Compound & System & Functional & Remark & net growth per cycle (GPC) of Ir at 200 °C [atoms/nm²] & net growth per cycle (GPC) of Ir at 300 °C [atoms/nm²] & net growth per cycle (GPC) of Ir at 400 °C [atoms/nm²] \\
\hline
Ir-on-Ir(111) thermal ALD (pulse sequence: Ir(acac)3, CH$_{3}$CH$_{2}$I, H$_{2}$) & doses: 10 Pa for 2 s then 100 Pa for 10 s then 100 Pa for 10 s, with 5 s purges, acac: acetylacetonate & a mean-field microkinetic model on RPBE//rev-vdW-DF2 (worse than guessing on published processes) & this model missed its lab check; the model has no sink for the precursor's carbon, so any that stays limits growth; no growth of Ir, with solid C favoured; that may be false, as this functional puts deposition too far uphill & 0.00 & 0.00 & 0.00 \\